gas-phase reaction Zn(C2H5)(acac) → Zn(acac) + C2H5, acac: acetylacetonate by a collision-limit estimate on ωB97M-V//PBE0-D3(BJ) with Lindemann falloff (remark: not checked against measurements) → log10 of the upper-bound first-order rate constant (s⁻¹) at 300 °C under 100 Pa of N2 -6.7
gas-phase reaction Si(CH3)3(OC(CF3)(CHC(CF3)(O))) → Si(CH3)3(OC(CF3)(CHCO)) + CF3 by a collision-limit estimate on CCSD(T)//PBE0-D3(BJ) with Lindemann falloff (remark: not checked against measurements) → log10 of the upper-bound first-order rate constant (s⁻¹) at 300 °C under 100 Pa of N2 -11.3
gas-phase reaction Al(CH3CH(CH2)CH3)3 → Al(CH3CH(CH2)CH3)2 + CH3CH(CH2)CH3 by a collision-limit estimate on PBE0-D3(BJ) with Lindemann falloff (remark: not checked against measurements) → log10 of the upper-bound first-order rate constant (s⁻¹) at 300 °C under 100 Pa of N2 -7.1
gas-phase reaction Rh(CH2CHCH2)(CO)2 → Rh(CH2CHCH2)(CO) + CO by a collision-limit estimate on ωB97M(2)//PBE0-D3(BJ) with Lindemann falloff (remark: not checked against measurements) → log10 of the upper-bound first-order rate constant (s⁻¹) at 300 °C under 100 Pa of N2 0.4
gas-phase reaction WO2F → WO2 + F by a collision-limit estimate on ωB97M(2)//PBE0-D3(BJ) with Lindemann falloff (remark: not checked against measurements) → log10 of the upper-bound first-order rate constant (s⁻¹) at 300 °C under 100 Pa of N2 -40.2
gas-phase reaction CH2NH → CH2N + H by a collision-limit estimate on r2SCAN-D4//PBE0-D3(BJ) with Lindemann falloff (remark: not checked against measurements) → log10 of the upper-bound first-order rate constant (s⁻¹) at 300 °C under 100 Pa of N2 -18.8
the gas-phase reaction Al(Me-amd)I2 → AlI2 + Me-amd, Me-amd: N,N'-dimethylacetamidinate by a collision-limit estimate on CCSD(T)//PBE0-D3(BJ) with Lindemann falloff (remark: not checked against measurements; the program warned about an electronic state) → log10 of the upper-bound first-order rate constant (s⁻¹) at 300 °C under 100 Pa of N2 -27.6
gas-phase reaction Ti(N(CH3)2)2Cl2 → Ti(CH3NCH2)(N(CH3)2)Cl2 + H by a collision-limit estimate on CCSD(T)//PBE0-D3(BJ) with Lindemann falloff (remark: not checked against measurements) → log10 of the upper-bound first-order rate constant (s⁻¹) at 300 °C under 100 Pa of N2 -14.6